Calculated properties

Crystal; Space group; System; Theory; Remark; Result
InGa3Al2Sb6; C2; -; DFT-HSE06; -; "computed widest gap near the Fermi level 1.049 eV; computed gap between filled and empty levels 1.049 eV"
Li2MgTiO4 (100) surface; I-4m2; 10.1 Å thin film; WC; -; ionization potential 5.54 eV
TaNbRu2; P4/mmm; -; optPBE-vdW; -; volume 16.1 Å³ per atom
K2YSbTe4; P2/m; Bi substituting for Te (next to 2 Sb and 1 Y), 1 in 16; r2SCAN+D3(BJ)-ATM; -; "net spin moment of the cell 1 μB; largest spin moment on one atom 0.185 μB"
K2Na3LiNi2O4; C222; -; DFT-HSE06; doubtful; computed band gap 2.92 eV
In2Ga4PSb5; P3m1; neutral point defect V_Sb (site 5 of 5), cell size N_atoms = 48; DFT-PBEsol; -; "mean outward shift of the defect site's first shell of neighbours -0.401 Å; largest shift of a host atom 0.662 Å"
Al2Se5; C2/m; sheet, 1 layer; TASK; -; computed band gap 2.19 eV
La2RuIr3; P6_3/mmc; point defect In_Ir, doped with 16.7% indium; DFT-r2SCAN; -; density of states within about 0.4 eV of the Fermi level 0.743 states/eV per atom
BaAl2S4; P4/nbm; (100) surface, 15.3 Å film; rev-vdW-DF2; -; ionization potential 6.36 eV
NiPO4; I4_1md; -; PET-OMat-S (machine-learned potential); -; highest zone-centre vibration of the computed cell 872.7 cm⁻¹
SrMgPt2Sn (100) surface; I-4m2; 8.7 Å thin film; DFT-HSE06; -; density of states within about 0.2 eV of the Fermi level 0.391 states/eV per atom
PtNiGe2; P21/m; (010) surface, 3.6 Å film; DFT-HSE06; doubtful: it includes the strain energy of another functional's geometry; surface energy 1.15 J/m²
Ca2CdI6; P-31m; neutral point defect V_Ca, 27-atom supercell, referenced to the pure elements; HSE06+D3(BJ); doubtful: it includes the strain energy of another functional's geometry; formation energy 7.39 eV
ordered TiTa0.5Nb1.5 (010) surface; P-1; 10.7 Å thin film; DFT-r2SCAN; -; density of states within about 0.2 eV of the Fermi level 1.339 states/eV per atom
A15 Mo3Ge; Pm-3n; -; DFT-HSE06; -; density of states within about 0.4 eV of the Fermi level 0.399 states/eV per atom
UCuPO (100) surface; P4/nmm; 5.6 Å thin film; DFT-r2SCAN; -; "density of states within about 0.2 eV of the Fermi level 0.244 states/eV per atom; spin polarisation near the Fermi level 40.85 %; largest spin moment on one atom 2.117 μB"
MnPd10 (001) surface; C2/m; 11.8 Å thin film; DFT-HSE06; doubtful: it includes the strain energy of another functional's geometry; surface energy 1.59 J/m²
PdCu8; I4/mmm; (100) surface, 11.5 Å film; EAM (force field); -; surface energy 1.71 J/m²
ZrSn2S6; P-31m; nanosheet, number of layers: 2; r2SCAN+D3(BJ); -; computed band gap 1.21 eV
RuFeIr3; -; (001) thin film, ~10 Å thick, indexed on the ordered crystal's axes, outermost Ir replaced by Co; PBEsol+DMFT; -; computed band gap 0.00 eV
Cs2TaVCl12; P2/m; -; DFT-r2SCAN; doubtful; hole mass (harmonic mean over directions) 3.399 m_e
CaY3Ag4; P4/mmm; -; SOGGA; -; density of states within about 0.4 eV of the Fermi level 0.739 states/eV per atom
TcCl3; C2/m; neutral point defect Cl_i, Cl-rich limit, 32-atom supercell; rev-vdW-DF2; doubtful: it includes the strain energy of another functional's geometry; formation energy 1.46 eV
AgTeO3; P2_1/m; point defect Hg_Ag (6-fold site), on 1 of 8 sublattice sites; DFT-r2SCAN; -; "lattice constant a 5.479 Å; lattice constant b 7.414 Å; lattice constant c 7.028 Å; mean distance from the doped site to its 6 nearest neighbours 2.635 Å; change in volume per atom 1.287 %"